Simulation summary

Q: What does PBEsol on HSE06 geometries give for a defect pair of arsenic on the gallium site and beryllium at the gallium position (AsGa–BeGa) in zinc blende GaAs (space group F-43m) (charge 0, spin 1/2, about Cs symmetry, nucleus: Ga with 4 As at 2.45 to 2.46 Å, 6.13 Å from the atom with the most spin) (remark: the isotropic part lacks core polarization)?
A: The ⁶⁹Ga isotropic hyperfine coupling is 52.6 MHz and the anisotropic part (A∥ − a_iso)/2 of the ⁶⁹Ga hyperfine interaction is 1.42 MHz.

Task: estimate the RPBE on rescaled rev-vdW-DF2 geometries result for a layer of N atoms adsorbed on the (110) surface of Al3Ta terminated by Al (4.3 N atoms/nm²) (remark: the same calculation in rev-vdW-DF2 missed its lab check on pure metals).
Answer: mean adsorption energy per N atom, N taken from gaseous NH3 minus 3/2 H2, negative if exothermic 0.45 eV

Task: estimate the PBEsol on HSE06 geometries result for a defect pair of a phosphorus vacancy and the hydrogen interstitial (V_P–H_i) in zinc blende GaP (charge +1, spin 1/2, about Cs symmetry, nucleus: Ga with 3 P at 2.34 to 2.37 Å, with the most spin) (remark: this charge is never the stable one).
Answer: atomic spin population (Voronoi partitioning) 0.258 electrons

Q: What does r2SCAN+rVV10 give for the band of the Si-O stretch of OH bonded to Si (mixed with the motion of the slab's own bonds; the lower in wavenumber of 2 such; 4 modes per cell) at the reacting site before the step O-H* + SiMe3(OEt) → O-SiMe2(OEt)* + CH4 on amorphous SiO2 with 4.1 OH per nm² (1.5 nm² cell) (remark: such values missed their lab check in r2SCAN+rVV10; one small patch, and a learned potential made the glass)?
A: The intensity-weighted ⟨ν̃_harm⟩ is 964 cm⁻¹ and the harmonic band position after H → D exchange is 918 cm⁻¹.

Task: estimate the RPBE//r2SCAN+rVV10 result for the etch step HBr(g) → Br (on 2 Zn) + H (on 1 O), with the surface's O-Zn formed, and F-Zn and O-Zn parted (HBr splitting its H-Br bond, starting over Zn and O) on fluorinated ZnO(10-10) (wurtzite) with an F coverage of 11.9 nm⁻² (1.34 nm² cell) (remark: not checked against measurements; other bonds change too; the surface is metastable, as it has a lower form).
Answer: energy change for the same dissociation from isolated reactants to the lowest-energy product found, in any bonding arrangement -0.56 eV

Q: What does r2SCAN meta-GGA give for B3-type Al0.75Sc0.25N with cation-site occupancies of 2.08% Ca and 2.08% Si (stress-free, one quasi-random Al34Sc12SiCaN48 cell) (remark: not checked against measurements)?
A: The energy referenced to the wurtzite polymorph is 108.0 meV per formula unit.

Q: What does HSE06-D3(BJ)//r2SCAN+rVV10 give for the etch step (*N)SiF3 + HCl(g) → *NH + SiClF3(g) (HCl breaking the last Si-N back bond; once the site has reacted with 2 HF) on NH2/NH-terminated a-Si3N4 (4.3 NH2 nm⁻², 4.3 NH nm⁻²) (at the Si that starts bonded to F at 1.57, F at 1.58, F at 1.59 and N at 1.68 Å, whose 1.68 Å bond breaks, 1.16 nm² cell) (remark: one patch of a glass that a learned potential made; one site of one small amorphous model; the reference surface relaxed to a lower form; the surface is metastable, as it has a lower form)?
A: The computed band gap of the thin slab before the reaction step, including surface states is 4.88 eV, the position of the slab's highest filled level prior to reaction, with the vacuum level set to zero is -5.74 eV and the lowest unoccupied orbital energy of the initial slab on the absolute vacuum scale is -0.86 eV.

Q: What does rev-vdW-DF2 give for an ordered monolayer of the thiol C12H26S (R-SH → RS* + ½ H2, R = dodecyl) on bare WC(0001), ending in W (5.47 molecules per nm², 2 per cell) (remark: not checked against measurements)?
A: The reaction energy per molecule relative to the uncoated surface and gas-phase molecules (negative = favorable) is -3.12 eV, the area-normalised energy of reaction between the uncoated substrate and the vapour (negative when exothermic) is -17.1 eV/nm² and the bare-substrate work function is 5.11 eV.

Task: estimate the r2SCAN meta-GGA result for the C-for-Si substitution in the near-interface region of SiO2 on polar-oriented 4H-SiC (2.1 Å into the amorphous SiO2 from interface 1, the Si face, (0001), of 4H-SiC against SiO2, at a site bonded to 4 O, Fermi level at the VBM of 4H-SiC, against graphite and Si) (remark: one site in one model; not checked against measurements).
Answer: E^f (q = +1) 8.29 eV

Task: estimate the r2SCAN + one-dimensional multiphonon theory with HSE06 coupling result for Al on Si's site next to Al on Si's site in 4H-SiC (space group P63mc) (on the hexagonal site of Si and the hexagonal site of Si, net spin 1 μB at charge -1 and 0 μB at charge -2) (remark: the pair isn't bound at some charges; from an extrapolated curve; near or past the s-wave limit, so it only shows fast capture; such values missed their lab check badly, and real capture can be far faster).
Answer: σ_p (direct multiphonon, 300 K, q = -2) 3.7e-14 cm²

Q: What does r2SCAN meta-GGA give for an ordered alloy with C on 1 of 8 Al sites in AlN (space group P63mc) (wurtzite structure, neutral Al7CN8 cell of symmetry Cm, in shear on (10-10) along [-12-10], other stresses relaxed) (remark: the cell distorts with no load, and only one orientation of that was followed)?
A: The net magnetic moment of the 16-atom cell under a shear strain of 17.5% is 1 μ_B, the net magnetic moment of the 16-atom cell under a shear strain of 19% is 1 μ_B, the net magnetic moment of the 16-atom cell under a shear strain of 21% is 1 μ_B and the net magnetic moment of the 16-atom cell under a shear strain of 24.5% is 1 μ_B.

Task: estimate the DD-RSH-CAM result for Si on O's site in rhombohedral LaAlO3 (space group R-3c) (remark: a further charge may be stable).
Answer: maximum stable charge state 6 e and q_min (lowest stable charge state) -2 e

Task: estimate the HISS result for nitrogen at the oxygen position (NO) in argutite (GeO2) (net spin 1 μB at charge 0 and 0 μB at charge -1) (remark: such values missed their lab check).
Answer: classical (Franck-Condon) emission energy for radiative electron capture at charge 0 0.79 eV, E_opt (vertical), electron photoionization to the conduction band from charge -1 3.37 eV, vertical emission energy for radiative capture of a hole by the defect in charge state -1 1.67 eV and vertical photoionisation energy for hole release from charge state 0 4.25 eV

Task: estimate the r2SCAN meta-GGA result for LiF(111) (space group Fm-3m) (16.1 Å slab, relaxed in the 1×1 cell, cut between atomic planes 1.15 Å apart, with Li outermost on one side and F on the other) (remark: a lower structure may be missing; may depend on the slab's thickness; on a k-mesh that may miss the band edges).
Answer: computed slab band gap including surface states 0.00 eV

Q: What does r2SCAN meta-GGA give for a Ga atom (bonded to 4 O at 1.83 to 1.94 Å) in a-Ga-Zn-O (cation ratio Ga:Zn = 5:1) (defect-free, quenched sample 7) (remark: such values missed their lab check; a learned potential made the glass)?
A: The gallium-71 quadrupolar coupling C_Q is -16.5 MHz and the EFG asymmetry parameter η is 0.79.

Q: What does rev-vdW-DF2 give for Pd/β-Mo2N(001) (single adatom, clean surface) (remark: the same calculation in r2SCAN+rVV10 missed its lab check on metal adatoms)?
A: The ΔE_ads from the free atom (negative = exothermic) is -4.179 eV.

Q: What does LAK on r2SCAN geometries give for a Zn atom (with a share of the trapped electrons; neighbours O at 1.93, 1.98 and 2.07 Å; nearest metal Zn at 2.43 Å; 1.5 Å from the defect) at an O vacancy (charge 0; the missing O was bonded to 1 In and 3 Zn; nearest metals Zn at 1.3 Å, Zn at 1.5 Å, Zn at 2.1 Å, In at 2.6 Å and In at 3.4 Å) in a-In-Zn-O (cation ratio In:Zn = 1:5) (remark: such values missed their lab check; a learned potential made the glass; includes a lasting rearrangement of the glass)?
A: The nuclear quadrupole coupling constant C_Q of ⁶⁷Zn is -13.9 MHz and the EFG asymmetry parameter η is 0.84.

Task: estimate the r2SCAN meta-GGA result for an O atom (of a hydroxyl; neighbours Zn at 1.95 Å (which has 4 O), Zn at 1.97 Å (4 O), Zn at 2.03 Å (4 O); H at 1.028 Å; 1.03 Å from the defect) at interstitial H (charge +1; as a hydroxyl; nearest metals Zn at 2.3 Å, Zn at 2.4 Å, Zn at 2.6 Å, Zn at 2.6 Å and Zn at 2.6 Å) in a-In-Zn-O (cation ratio In:Zn = 1:2) (remark: not checked against measurements; a learned potential made the glass; without the cell's charged background, about 0.2 eV higher per unit of positive charge; with the core hole its sign may differ).
Answer: ΔE_B(O 1s, initial state) with respect to the pristine-film O average 1.05 eV and initial-state O 1s core-level shift (CLS) from the same atom's binding energy in the pristine structure 1.48 eV

Task: estimate the DD-r2SCAN result for an aluminum self-interstitial (Al_i) in corundum (Al2O3) (net spin 1 μB at charge 0 and 0 μB at charge -1, in a metastable form at charge -1) (remark: the carrier changes its orbital on the way; such barriers missed their lab check, and real ones can be far lower).
Answer: classical e⁻ capture barrier (CCD curve crossing, q_initial = 0) 0.02 eV and Marcus activation energy for electron capture by the defect in charge state 0 0.01 eV

Q: What does RPBE//rev-vdW-DF2 give for the reaction Ni(CH3NC(CH3)NCH2)(Me-amd)* → Ni(Me-amd)* + CH3NC(CH3)NCH2* on Al-terminated Ni2Al3(10-11) (Me-amd: N,N'-dimethylacetamidinate) (remark: this method puts whole depositions too far uphill)?
A: The reaction energy with each species adsorbed separately is -1.11 eV.

Task: estimate the HSE06 hybrid DFT result for a defect pair of lithium at the gallium position and silicon at the gallium position (LiGa–SiGa) in wurtzite GaN (charge 0, spin 1/2, about Cs symmetry, nucleus: Ga with 4 N at 1.93 to 1.96 Å, 1.94 Å from the atom with the most spin, mean of 2 alike) (remark: the isotropic part lacks core polarization).
Answer: ⁶⁹Ga principal hyperfine coupling constant (smallest in magnitude) -93.5 MHz, ⁶⁹Ga A-tensor eigenvalue of intermediate magnitude -94.5 MHz and ⁶⁹Ga A-tensor eigenvalue of largest magnitude -95.0 MHz

Q: What does rev-vdW-DF2 give for an ordered monolayer of the sulfonic acid C4H10O3S (R-SO3H → RSO3* + ½ H2, R = butyl) on clean Al(111) single-crystal surface (4.15 molecules per nm², 2 per cell) (remark: not checked against measurements; a thicker slab binds a little more weakly)?
A: The reaction energy per molecule relative to the uncoated surface and gas-phase molecules (negative = favorable) is -2.42 eV and the area-normalised energy of reaction between the uncoated substrate and the vapour (negative when exothermic) is -10.0 eV/nm².

Q: What does detailed balance with unit sticking on RPBE//rev-vdW-DF2 give for CH3 on the Al/Ru-terminated (110) surface of RuAl (remark: the same calculation in rev-vdW-DF2 missed its lab check on binding energies)?
A: The log10(k_des/s⁻¹) at 200 °C is 0.4, the log10(k_des/s⁻¹) at 300 °C is 3.2 and the log10(k_des/s⁻¹) at 400 °C is 5.2.

Q: What does rev-vdW-DF2 give for Si3H8* dissociation to SiH3SiH2SiH2* + H* on the (112) face of Si-terminated tetragonal MoSi2 carrying 9.7 CO per nm² (1.24 nm² cell) (remark: the layer has a lower arrangement that the search missed; the surface itself rearranges; counts from the reactant's rearranged layer; the top may be too high, as its layer is in a higher form than the reactant's; may include a further rebuilding of the surface)?
A: The length of the breaking Si-H bond in the transition state is 1.83 Å, the absolute value of the transition-state imaginary frequency, frozen slab is 728 cm⁻¹, the net Bader charge of the adsorbate at the transition state is 0.01 e and the change in forward activation energy on including zero-point energy is -0.07 eV.